According to rev-vdW-DF2, the reaction CH2C(O)CH2O* → CH2C(CH2)O* + O* on Cu(111) (remark: this method missed its lab check) has a barrier height from the adsorbed reactant to the transition state of 1.03 eV.

According to DD-r2SCAN, P incorporated on the Si sublattice neighboring O in an interstitial position (P_Si–O_i) in beta-silicon nitride (ground-state configuration in each charge state) (remark: not checked against measurements) has a defect relaxation volume for q = 0 of 2.1 Å3.

At the r2SCAN-D4//ωB97X-D3(BJ) level, the gas-phase dissociative ionization e⁻ + GeF4(thf) → GeF3(thf)⁺ + F + 2 e⁻ (thf: tetrahydrofuran) (remark: not checked against measurements) shows an Eth (thermochemical, 0 K) of 11.95 eV.

According to rev-vdW-DF2, the surface reaction CH2N(CH2)CHC* → CH2N(CH)CHC* + H* on the Ni-terminated δ-Ni2Si(100) surface (axes b < a < c) (remark: this method missed its lab check) has a barrier height from the adsorbed reactant to the transition state of 0.80 eV.

According to ωB97M-V/SMD//B3LYP-D4, the third transition state in the aqueous cleavage of the Sn-O bond of Sn(OH)3-OSn(OH)2CH3 (a cluster model of a tin-oxo resist) by HF with H3O⁺ (3 further explicit waters, etchant at 1 mol/L, its parts already together, a path on which the metal first binds the new group; at this point: Sn-O breaks) has a bond order (Wiberg) of the Sn–O linkage to the departing fragment of 0.05, an IAO partial charge of the central Sn of 2.02 e and an IAO partial charge of the leaving oxygen atom of -0.91 e.

According to PBE0-D3(BJ)//ωB97X-D3(BJ), the gas-phase reaction Si(CH3)2(N(CH3)2)2 + Si(OH)(CH3)(OSiH3)2 → Si(CH3)(OSiH3)2(OSi(CH3)2(N(CH3)2)) + HN(CH3)2 (second reactant: a molecular model of a silanol beside a methyl; surface modeled: a low-k organosilicate) (remark: not checked against measurements) has a heat of reaction ΔH at 298 K of -78.6 kJ mol⁻¹.

According to RPBE//r2SCAN+rVV10, the ligand transfer F* + SiCl(CH3)3 → Cl* + SiF(CH3)3, which hands Cl to a top Hf atom (originally bonded to 6 F) on (100) HfF4 surface (surface area of 1.52 nm² per cell) (remark: not checked against measurements) has an adsorption energy E_ads prior to reaction, with negative values for exothermic adsorption of 0.21 eV, a ΔEr from isolated reactants to desorbed products of 0.01 eV, an energy of reaction from the isolated reactants to the adsorbed products, without desorption of 0.17 eV and an E_des(product) of -0.15 eV.

At the ωB97M-V//PBE0-D3(BJ) level, the gas-phase reaction RhCp(CO)(NCMe) → RhCp(NCMe) + CO (NCMe: acetonitrile) (remark: not checked against measurements) shows a BDE_298 of 195.9 kJ mol⁻¹, a reaction free energy at 298 K and 1 bar of 146 kJ mol⁻¹, a reaction free energy at 500 K and 1 bar of 111 kJ mol⁻¹ and a reaction free energy at 700 K and 1 bar of 76 kJ mol⁻¹.